Calculated properties

Compound & Symmetry & System & Method & Result \\
\hline
NiSi64 & R-3m & Mg on Si's site & the study of a defect (r2SCAN, against HSE06's band edges) & defect formation energy at mid-gap under the most favorable growth conditions 2.26 eV \\
SrCaSn & Pnma & - & HSE06 & calculated band gap 0.6 eV \\